Calculated properties

| Crystal | Space group | System | Theory | Remark | Result | lab value |
|---|---|---|---|---|---|---|
| tetragonal Zn2ScY | P4/mmm | - | r2SCAN | - | 300 K lattice-scattering resistivity in the basal plane 31.04 μΩ cm; ρc (phonon-limited, 300 K) 58.79 μΩ cm; λep 0.388; electronic MFP λe (T = 300 K) 4.138 nm | - |
| tetragonal AlAuLaSi2 | I4mm | - | r2SCAN | - | 300 K lattice-scattering resistivity in the basal plane 21.12 μΩ cm; ρc (phonon-limited, 300 K) 59.80 μΩ cm; λep 0.597; electronic MFP λe (T = 300 K) 7.007 nm | - |
| tetragonal SnZrTe | P4/nmm | - | PBEsol | - | 300 K lattice-scattering resistivity in the basal plane 22.28 μΩ cm; ρc (phonon-limited, 300 K) 160.5 μΩ cm; λep 0.136; electronic MFP λe (T = 300 K) 13.48 nm | - |
| trigonal Ta2V | P-3m1 | keeping the VMo2 lattice | r2SCAN | - | 300 K lattice-scattering resistivity in the basal plane 22.14 μΩ cm; ρc (phonon-limited, 300 K) 17.70 μΩ cm; λep 1.008; electronic MFP λe (T = 300 K) 2.706 nm | - |
| tetragonal AlZr2Mg | I4/mmm | - | r2SCAN | - | 300 K lattice-scattering resistivity in the basal plane 32.33 μΩ cm; ρc (phonon-limited, 300 K) 85.77 μΩ cm; λep 0.631; electronic MFP λe (T = 300 K) 3.250 nm | - |
| tetragonal ScZnSe2 | P4/mmm | keeping the MgScSe2 lattice | PBEsol | - | 300 K lattice-scattering resistivity in the basal plane 24.77 μΩ cm; ρc (phonon-limited, 300 K) 31.23 μΩ cm; λep 0.475; electronic MFP λe (T = 300 K) 5.512 nm | - |
| fcc Ca | Fm-3m | +3% uniaxial strain along [111], other dimensions held | r2SCAN | - | 300 K lattice-scattering resistivity in the basal plane 5.513 μΩ cm; ρc (phonon-limited, 300 K) 5.932 μΩ cm; λep 0.128; electronic MFP λe (T = 300 K) 24.26 nm | unstrained Ca (Fm-3m): resistivity 3.36 μΩ cm (electrical conductivity); unstrained Ca (fcc, Fm-3m): resistivity 3.43 μΩ cm (273 K) |
| tetragonal AgPt2Sc | I4/mmm | - | r2SCAN | - | 300 K lattice-scattering resistivity in the basal plane 8.845 μΩ cm; ρc (phonon-limited, 300 K) 6.856 μΩ cm; λep 0.170; electronic MFP λe (T = 300 K) 18.67 nm | - |
| rhombohedral ScLaPS | R3m | - | r2SCAN | - | 300 K lattice-scattering resistivity in the basal plane 17.90 μΩ cm; ρc (phonon-limited, 300 K) 17.20 μΩ cm; λep 0.275; electronic MFP λe (T = 300 K) 9.807 nm | - |
| tetragonal InNiY2 | P4/mmm | - | r2SCAN | - | 300 K lattice-scattering resistivity in the basal plane 27.82 μΩ cm; λep 0.482; electronic MFP λe (T = 300 K) 4.890 nm | - |
| tetragonal platinum | I4/mmm | - | r2SCAN | - | 300 K lattice-scattering resistivity in the basal plane 5.396 μΩ cm; ρc (phonon-limited, 300 K) 4.349 μΩ cm; λep 0.442; electronic MFP λe (T = 300 K) 9.096 nm | Pt (Fm-3m): resistivity 10.5 μΩ cm (bulk), resistivity 9.81 μΩ cm (273 K, bulk metal), electron–phonon coupling constant 0.6 (empirical, from tunnelling, Tc and specific heat) |
| TiTaAlC | P63mc | - | r2SCAN | - | 300 K lattice-scattering resistivity in the basal plane 14.82 μΩ cm; ρc (phonon-limited, 300 K) 17.30 μΩ cm; λep 0.211; electronic MFP λe (T = 300 K) 12.35 nm | - |
| La2PTe | P4/mmm | on the lattice of La2AsTe | r2SCAN | - | 300 K lattice-scattering resistivity in the basal plane 24.96 μΩ cm; ρc (phonon-limited, 300 K) 30.50 μΩ cm; λep 0.300; electronic MFP λe (T = 300 K) 8.380 nm | - |
| hexagonal Zn3AuSc3Si2 | P-62m | - | r2SCAN | - | 300 K lattice-scattering resistivity in the basal plane 31.94 μΩ cm; ρc (phonon-limited, 300 K) 15.72 μΩ cm; λep 0.135; electronic MFP λe (T = 300 K) 14.71 nm | - |
| NbRhPtZn | I-4m2 | - | r2SCAN | - | 300 K lattice-scattering resistivity in the basal plane 42.15 μΩ cm; ρc (phonon-limited, 300 K) 16.50 μΩ cm; λep 0.221; electronic MFP λe (T = 300 K) 11.42 nm | - |
| Lu3N2 | P-3m1 | - | PBEsol | - | 300 K lattice-scattering resistivity in the basal plane 13.71 μΩ cm; ρc (phonon-limited, 300 K) 81.07 μΩ cm; λep 0.208; electronic MFP λe (T = 300 K) 11.52 nm | - |
| tetragonal SnLaN | P4/nmm | - | r2SCAN | doubtful | 300 K lattice-scattering resistivity in the basal plane 42.59 μΩ cm; ρc (phonon-limited, 300 K) 826.1 μΩ cm; λep 0.868; electronic MFP λe (T = 300 K) 2.381 nm | - |
| tetragonal ZrScTe | P4/nmm | - | r2SCAN | - | 300 K lattice-scattering resistivity in the basal plane 22.18 μΩ cm; ρc (phonon-limited, 300 K) 76.64 μΩ cm; λep 0.424; electronic MFP λe (T = 300 K) 6.601 nm | - |
| LaLuS2 | R3m | - | r2SCAN | - | 300 K lattice-scattering resistivity in the basal plane 27.59 μΩ cm; ρc (phonon-limited, 300 K) 72.25 μΩ cm; λep 0.165; electronic MFP λe (T = 300 K) 12.94 nm | - |
| hexagonal MoTi2C2Si | P-6m2 | - | r2SCAN | - | 300 K lattice-scattering resistivity in the basal plane 52.65 μΩ cm; ρc (phonon-limited, 300 K) 92.17 μΩ cm; λep 1.173; electronic MFP λe (T = 300 K) 3.480 nm | - |
| Zr2Hf3Ir | R-3m | on the lattice of Zr2Ti3Ir | PBEsol | - | 300 K lattice-scattering resistivity in the basal plane 41.45 μΩ cm; ρc (phonon-limited, 300 K) 25.46 μΩ cm; λep 0.435; electronic MFP λe (T = 300 K) 4.700 nm | - |
| Hf2ZrNbN4 | P3m1 | - | r2SCAN | - | 300 K lattice-scattering resistivity in the basal plane 145.4 μΩ cm; ρc (phonon-limited, 300 K) 25.46 μΩ cm; λep 0.838; electronic MFP λe (T = 300 K) 3.338 nm | - |
| tetragonal SnPt2AgSr | I-4m2 | - | r2SCAN | - | 300 K lattice-scattering resistivity in the basal plane 17.91 μΩ cm; ρc (phonon-limited, 300 K) 18.69 μΩ cm; λep 0.419; electronic MFP λe (T = 300 K) 8.366 nm | - |
| tetragonal MoWGeSi3 | P4/mmm | - | r2SCAN | - | 300 K lattice-scattering resistivity in the basal plane 17.15 μΩ cm; ρc (phonon-limited, 300 K) 11.90 μΩ cm; λep 0.088; electronic MFP λe (T = 300 K) 39.28 nm | - |
| W2IrCo | P4/mmm | on the lattice of W2IrRh | PBEsol | - | 300 K lattice-scattering resistivity in the basal plane 12.03 μΩ cm; ρc (phonon-limited, 300 K) 17.48 μΩ cm; λep 0.396; electronic MFP λe (T = 300 K) 7.470 nm | - |
| tetragonal ZrHfGe2As2 | P4mm | - | r2SCAN | - | 300 K lattice-scattering resistivity in the basal plane 14.90 μΩ cm; ρc (phonon-limited, 300 K) 91.06 μΩ cm; λep 0.500; electronic MFP λe (T = 300 K) 8.375 nm | - |
| hexagonal Cu6WTi2 | P6/mmm | - | r2SCAN | - | 300 K lattice-scattering resistivity in the basal plane 34.68 μΩ cm; ρc (phonon-limited, 300 K) 9.757 μΩ cm; λep 0.233; electronic MFP λe (T = 300 K) 8.435 nm | - |
| hexagonal CuNiLaSi | P63mc | - | r2SCAN | - | 300 K lattice-scattering resistivity in the basal plane 30.90 μΩ cm; ρc (phonon-limited, 300 K) 72.36 μΩ cm; λep 0.679; electronic MFP λe (T = 300 K) 4.054 nm | - |
| hexagonal Ag4V3 | P6/mmm | keeping the V3Pd4 lattice | PBEsol | - | 300 K lattice-scattering resistivity in the basal plane 33.39 μΩ cm; ρc (phonon-limited, 300 K) 68.41 μΩ cm; λep 0.609; electronic MFP λe (T = 300 K) 3.105 nm | - |
| tetragonal Cu4Mo | I4/mmm | - | r2SCAN | - | 300 K lattice-scattering resistivity in the basal plane 6.280 μΩ cm; ρc (phonon-limited, 300 K) 15.36 μΩ cm; λep 0.327; electronic MFP λe (T = 300 K) 15.55 nm | - |
| rhombohedral ZrTiCN | R3m | keeping the HfZrCN lattice | PBEsol | - | 300 K lattice-scattering resistivity in the basal plane 26.02 μΩ cm; ρc (phonon-limited, 300 K) 23.98 μΩ cm; λep 0.659; electronic MFP λe (T = 300 K) 4.211 nm | - |
| tetragonal AlZnLa | P4/nmm | - | PBEsol | - | 300 K lattice-scattering resistivity in the basal plane 49.16 μΩ cm; ρc (phonon-limited, 300 K) 146.7 μΩ cm; λep 0.802; electronic MFP λe (T = 300 K) 3.237 nm | - |